First-principles data

MoF6 adsorbed on θ-TaN(0001), with a full layer of NH in the places of the next N, coverage 1.12 per nm², intact by vdW-DF2 (remark: an idealized termination; a bond of the surface opens) => closest bonding distance of adsorbate Mo to surface Ta 2.73 Å